Simulation summary

rev-vdW-DF2 run on ZrS2, freestanding sheet, two layers, turned 180°, S over S finished: calculated minimum direct energy gap = 1.610 eV
DFT (LDA) run on MoSe2, freestanding sheet, two layers, turned 180°, Se over a hollow finished: calculated minimum direct energy gap = 1.595 eV
PBE+D3(BJ) run on PtSSe, freestanding sheet, two layers, parallel, S over Pt finished: calculated minimum direct energy gap = 1.131 eV
HSEsol run on MoTe2, freestanding sheet finished: calculated minimum direct energy gap = 1.650 eV